DFT results

[optB88-vdW//rev-vdW-DF2] reaction Ru(acac)2(CO)2* → Ru(acac)2(CO)* + CO* on Ru(0001) precovered with 5.0 H per nm², 1.59 nm² cell, acac: acetylacetonate (remark: the same calculation in rev-vdW-DF2 missed its lab check on clean surfaces' barriers; the search may have missed a lower arrangement of the layer; any barrier to entering the layer is left out): transition-state energy relative to the gas-phase reactant = -2.58 eV